crystal  symmetry  case  theory  remark  result
MoS6W2  Cm, monoclinic  (001) biaxial strain, ε = -1.2%  rVV10  -  lowest optical phonon frequency at Γ (imaginary shown as negative) 104.8 1/cm
Ca2Al2O5 (C2A)  Fmmm, orthorhombic  -  r2SCAN  doubtful  mh* (harmonic average over directions) 1.283 m₀
Zr3Co4Ge4  Immm  -0.8% biaxial strain in the (001) plane  HSE06  -  calculated bandgap energy 0.00 eV
As4Be2GeSn  I-4, tetragonal  (001) biaxial strain, ε = -1%  HSE06  -  volume 20.6 A^3/atom
BaLaNa2  P4/mmm, tetragonal  -  PBEsol  without LO-TO splitting  ω_max(Γ) 135 1/cm
C3Ge2Si5  I-4m2, tetragonal  (001) biaxial strain, ε = -0.8%  PBEsol  doubtful  strain energy 0.759 meV/atom
CdI2-type nickel(IV) oxide  -  -  HSE06+D3  without LO-TO splitting  ω_max(Γ) 711 1/cm
In3PBi2  P3m1  -  rMS-RPBEl  -  formation energy from the elements 0.01 eV/atom
Fe2Sb  P4/nmm, tetragonal  -  SevenNet-l3i5 (machine-learned potential)  -  volume 15.5 A^3/atom
C2NiSc  Amm2, orthorhombic  -  HSE06  without LO-TO splitting  ω_max(Γ) 1422 1/cm
Li2CdI4  Cmmm  -  MACE-MPA-0 (machine-learned potential)  -  Debye temperature from elastic constants 135.9 K
Ca2O3Zn  Immm, orthorhombic  -  r2SCAN  -  mh* (harmonic average over directions) 1.908 m₀